Computed values

Task: estimate the r2SCAN meta-GGA result for Zr2CoH5 (P4/ncc).
Answer: compression modulus 144 GPa

Q: What does r2SCAN meta-GGA give for HfSbAs (P4/nmm) (remark: metallic, and in good metals electrons carry most of the heat)?
A: The ratio of bulk to shear moduli (K/G) is 2.14, the P-wave velocity VP is 4.19 km s⁻¹, the shear wave velocity is 2.25 km s⁻¹, the mean acoustic wave velocity is 2.51 km s⁻¹, the Debye temp. is 270 K and the minimum phonon thermal conductivity is 0.63 W/(m K).

Q: What does r²SCAN+U shifted to the HSE06 gap give for LuMoO₄ (C2/c)?
A: The n∞ is 2.31, the ε∞ is 5.32, the RI at 589 nm is 2.42, the long-wavelength birefringence is 0.159, the Δn(589 nm) is 0.182 and the photon energy hν at the 1 per micron onset of direct absorption is 2.25 eV.

Q: What does r2SCAN meta-GGA give for Zr₅ZnBi₃ (P6₃/mcm)?
A: The formation enthalpy is -0.52 eV per atom.

Q: What does r²SCAN shifted to the HSE06 gap give for copper(II) gallate (I4₁/amd)?
A: The n∞ is 2.00, the ε∞ is 4.01, the RI at 589 nm is 2.09, the long-wavelength birefringence is 0.028, the Δn(589 nm) is 0.054 and the Abbe number Vd is 12.

Task: estimate the r²SCAN shifted to the HSE06 gap with spin–orbit coupling result for K₆BaI₈ (Fm3̄m).
Answer: n∞ 1.74, ε∞ 3.02, RI at 589 nm 1.78, Abbe number Vd 25, photon energy hν at the 1 per micron onset of direct absorption 4.81 eV and computed energy difference ΔE (absorption onset minus band gap) 0.02 eV

Task: estimate the r2SCAN meta-GGA result for Sr₂Rh₃Si (R3̄m).
Answer: cell volume per atom 18.5 Å3/atom

Task: estimate the r²SCAN+rVV10 result for KTl₂I₃ (Immm).
Answer: formation enthalpy -1.03 eV per atom